Calculated properties

## gaseous GeFBr3⁺, doublet, cation of: tribromofluorogermane
ωB97X-D3(BJ) results
maximum Br-Ge-F angle: 116 degrees

## OsAl (Pm-3m), 0.2 at.% excess Os
r2SCAN + transition-state theory with r2SCAN vibrations results
remark: this method missed its lab check on diffusion in compounds; uses lower magnetic states in which it wasn't relaxed; a lower path may exist
diffusion activation energy Q of Os for net transport, not tracer diffusion, at 300 °C: 4.78 eV
log10 D_Os (cm²/s) at 100 °C, net transport, not tracer: -62.6
log10 D_Os (cm²/s) at 300 °C, net transport, not tracer: -42.2
log10 D_Os (cm²/s) at 400 °C, net transport, not tracer: -35.9
frequency factor D_0 for net Os transport (not the tracer value): 0.7 cm²/s
ΔV* for Os diffusion (net transport, not tracer): 1.18 atomic volumes